1. monoclinic AlGa<sub>3</sub>O<sub>6</sub> [#8], (100) plane strained biaxially by -0.8%: PBE distance from gallium to the furthest atom in its first coordination sphere 2.105 Å, ε<sub>⊥</sub> (normal to the (100) plane) 0.940 %
2. CoNi3Al4 [P4/mmm], +1.5% biaxial strain in the (001) plane: PET-OMat-S (machine-learned potential) strain energy E<sub>s</sub> 2.451 meV atom⁻¹, mean in-plane normal stress in the tension-positive convention 2.244 GPa